Calculated properties

Formula, Space group, System, Functional, Remark, Substitutional energy [eV]
Zr5Te4, No. 87, "sodium-on-zirconium substitution (Na_{Zr}) (12-fold site), 1 in 15", HSE06, doubtful: it includes the strain energy of another functional's geometry, 1.8
1T-titanium(IV) sulfide, -, "calcium-on-titanium substitution (Ca_{Ti}), 1 in 9", PBEsol, doubtful: it includes the strain energy of another functional's geometry, 2.0